First-principles data

Compound & Space group & experiment & Functional & Result \\
\hline
BaLa4ON4 & Imm2 & - & r2SCAN & crystal density 6.58 g/cm³; formation energy with respect to competing phases 17 meV per atom; E_coh 5.73 eV atom⁻¹ \\
Cs2PdSb2 & #63 & - & r2SCAN+rVV10 & crystal density 5.32 g/cm³; formation energy with respect to competing phases -42 meV per atom; E_coh 2.94 eV atom⁻¹ \\
elpasolite Rb2NaBiF6 & - & - & r2SCAN & crystal density 4.73 g/cm³; formation energy with respect to competing phases 16 meV per atom; E_coh 3.85 eV atom⁻¹ \\
Sr4FeO5 & #47 & - & r2SCAN+rVV10 & crystal density 5.14 g/cm³; formation energy with respect to competing phases 38 meV per atom; E_coh 5.43 eV atom⁻¹ \\
Cu2CdSnTe4 & I-42m & density 6.1318 g/cm³ (tetragonal, calculated from lattice parameters, X-ray diffraction) & r2SCAN & crystal density 5.96 g/cm³; formation energy with respect to competing phases 10 meV per atom; E_coh 2.92 eV atom⁻¹ \\
B2 HfNi & Pm-3m & - & PBE & crystal density 12.20 g/cm³; formation energy with respect to competing phases 91 meV per atom; E_coh 6.00 eV atom⁻¹; DOS at the Fermi level 0.87 per eV per atom \\
Na4RhO4 & #87 & - & r2SCAN & crystal density 3.63 g/cm³; E_coh 3.72 eV atom⁻¹ \\
GdPdAs & #186 & - & r2SCAN & crystal density 9.20 g/cm³; formation energy with respect to competing phases -8 meV per atom; E_coh 4.93 eV atom⁻¹; DOS at the Fermi level 0.16 per eV per atom \\
Ta2CS2 & P3m1 & - & r2SCAN+rVV10 & crystal density 9.19 g/cm³; E_coh 7.20 eV atom⁻¹; DOS at the Fermi level 0.023 per eV per atom \\
KBeVO4 & #82 & - & r2SCAN & crystal density 2.58 g/cm³; E_coh 5.63 eV atom⁻¹ \\
CuCdO2 & P21/m & - & r2SCAN & crystal density 6.82 g/cm³; formation energy with respect to competing phases 77 meV per atom; E_coh 3.59 eV atom⁻¹ \\
K2PdI5 & #124 & - & r2SCAN+rVV10 & crystal density 4.18 g/cm³; formation energy with respect to competing phases 46 meV per atom; E_coh 2.60 eV atom⁻¹; DOS at the Fermi level 0.08 per eV per atom \\